Calculated properties

When the (3-1-27) surface of Rb7Er6IrS14 (space group R-3) is calculated with r2SCAN (remark: may be polar), the specific surface energy is 0.5 J/m².